| Crystal | Symmetry | Method | Remark | E<sub>onset</sub> (direct absorption, α = 1/μm) [eV] | Computed optical absorption onset relative to E<sub>g</sub> [eV] | E<sub>onset</sub> (direct absorption, α = 10/μm) [eV] | Direct absorption coefficient at 589 nm [per μm] | Maximum theoretical PV efficiency for a 0.5-micrometer-thick absorber (direct absorption only) [%] |
|---|---|---|---|---|---|---|---|---|
| β-TeO<sub>2</sub> | - | r2SCAN+rVV10 shifted to the HSE06 gap | - | 3.56 | 0.27 | 4.18 | 0.00 | 1.0 |
| C<sub>12</sub>H<sub>17</sub>FN<sub>2</sub>O<sub>3</sub> | P-1, #2 | r2SCAN+rVV10 shifted to the HSE06 gap | - | 4.06 | 0.00 | 4.07 | 0.00 | 0.0 |
| CsCaPS<sub>4</sub> | P2<sub>1</sub>/m, #11 | r2SCAN+rVV10 shifted to the HSE06 gap | - | 4.19 | 0.40 | 4.61 | 0.00 | 0.0 |
| BeCN<sub>2</sub> | Cm, #8 | r2SCAN+rVV10 shifted to the HSE06 gap | - | 5.39 | 1.63 | 5.44 | 0.00 | 0.0 |
| ZnSbF<sub>7</sub> | Imma, #74 | r2SCAN shifted to the HSE06 gap | - | 6.76 | 1.04 | 7.47 | 0.00 | 0.0 |
| KPuO(AsO<sub>4</sub>) | C2/c, #15 | r2SCAN shifted to the HSE06 gap | - | 3.15 | 0.40 | 3.27 | 0.00 | 3.0 |
| MnInPaO6 | P312 | r2SCAN+U shifted to the HSE06 gap | - | 3.64 | 0.12 | 3.90 | 0.00 | 0.7 |
| Li(H<sub>2</sub>SeO<sub>3</sub>)(HSeO<sub>3</sub>) | Pc, #7 | r2SCAN shifted to the HSE06 gap | - | 6.01 | 0.15 | 6.27 | 0.00 | 0.0 |
| double perovskite Pb<sub>2</sub>MgTeO<sub>6</sub> | R-3, #148 | r2SCAN shifted to the HSE06 gap+SOC | - | 4.09 | 0.08 | 4.37 | 0.00 | 0.0 |
| lithium mercury sulfide Li<sub>2</sub>HgS<sub>2</sub> | C2/m, #12 | r2SCAN shifted to the HSE06 gap | - | 3.79 | 0.36 | 4.33 | 0.00 | 0.3 |
| K3CaZn2F9 | P-3m1 | r2SCAN shifted to the HSE06 gap | - | 7.98 | 0.76 | 9.01 | 0.00 | 0.0 |
| lead actinium protactinium sulfide Pb<sub>2</sub>AcPaS<sub>6</sub> | R3, #146 | r2SCAN+rVV10 shifted to the HSE06 gap | - | 2.98 | 0.29 | 3.25 | 0.00 | 4.2 |
| TlNO<sub>2</sub> | P3<sub>1</sub>21, #152 | r2SCAN shifted to the HSE06 gap | - | 3.06 | 0.09 | 3.74 | 0.00 | 3.7 |
| K<sub>2</sub>NaCo(CN)<sub>6</sub> | P2<sub>1</sub>/c, #14 | r2SCAN shifted to the HSE06 gap | - | 6.94 | 0.08 | 7.73 | 0.00 | 0.0 |
| NaBiB<sub>2</sub>O<sub>5</sub> | C2, #5 | r2SCAN shifted to the HSE06 gap+SOC | - | 4.96 | 0.00 | 5.10 | 0.00 | 0.0 |
| Co<sub>5</sub>(TeO<sub>3</sub>)<sub>4</sub>Br<sub>2</sub> | C2/c, #15 | r2SCAN+U+rVV10 shifted to the HSE06 gap | - | 4.05 | 0.11 | 4.44 | 0.00 | 0.0 |
| PbBrCl | R-3m | r2SCAN shifted to the HSE06 gap+SOC | - | 3.16 | 0.22 | 3.74 | 0.00 | 2.8 |
| PbBOF3 | P21/c | r2SCAN shifted to the HSE06 gap+SOC | - | 6.12 | 0.28 | 6.23 | 0.00 | 0.0 |
| RbCuCrCl6 | C2 | r2SCAN+U+rVV10 shifted to the HSE06 gap | - | 2.88 | 0.03 | 3.69 | 0.00 | 2.6 |
| C6H6AgClN4O4 | P-1 | r2SCAN+rVV10 shifted to the HSE06 gap | - | 4.86 | 0.11 | 5.04 | 0.00 | 0.0 |
| AuAsO4 | I-4 | r2SCAN shifted to the HSE06 gap | - | 3.92 | 0.19 | 3.92 | 0.00 | 0.1 |
| InGaP<sub>2</sub>S<sub>8</sub> | P222, #16 | r2SCAN+rVV10 shifted to the HSE06 gap | - | 3.69 | 0.05 | 4.19 | 0.00 | 0.6 |
| C<sub>14</sub>H<sub>10</sub>N<sub>4</sub>O<sub>4</sub> | P-1, #2 | r2SCAN+rVV10 shifted to the HSE06 gap | - | 4.37 | 0.24 | 5.26 | 0.00 | 0.0 |
| rubidium potassium protactinium oxide Rb<sub>2</sub>KPaO<sub>4</sub> | P2/m, #10 | r2SCAN shifted to the HSE06 gap | - | 4.86 | 0.56 | 5.43 | 0.00 | 0.0 |
| francium rubidium hydride FrRb<sub>2</sub>H<sub>3</sub> | P-3m1, #164 | r2SCAN+rVV10 shifted to the HSE06 gap | - | 3.29 | 0.06 | 3.72 | 0.00 | 2.4 |
| lithium yttrium iodide LiYI<sub>4</sub> | C2/m, #12 | r2SCAN shifted to the HSE06 gap+SOC | - | 3.69 | 0.93 | 4.02 | 0.00 | 2.8 |
| Y<sub>3</sub>AgSiS<sub>7</sub> | P6<sub>3</sub>, #173 | r2SCAN shifted to the HSE06 gap | - | 3.29 | 0.50 | 3.83 | 0.00 | 2.4 |
| francium sodium lead fluoride FrNaPbF<sub>6</sub> | P312, #149 | r2SCAN shifted to the HSE06 gap | - | 5.69 | 0.14 | 6.12 | 0.00 | 0.0 |
| Ho2CuB4O10 | P21/c | r2SCAN shifted to the HSE06 gap | 4f levels left out | 3.95 | 0.12 | 5.01 | 0.00 | 0.0 |
| cesium silver strontium bromide CsAgSrBr<sub>4</sub> | P2<sub>1</sub>/m, #11 | r2SCAN+rVV10 shifted to the HSE06 gap | - | 4.45 | 0.28 | 5.44 | 0.00 | 0.0 |
| Na<sub>3</sub>Sb<sub>3</sub>O<sub>6</sub>(AsO<sub>4</sub>)<sub>2</sub> | P2<sub>1</sub>/c, #14 | r2SCAN shifted to the HSE06 gap | - | 4.26 | 0.64 | 5.15 | 0.00 | 0.0 |
| Ruddlesden-Popper Ba2ZrO4 | I4/mmm | r2SCAN shifted to the HSE06 gap | - | 5.17 | 0.57 | 5.62 | 0.00 | 0.0 |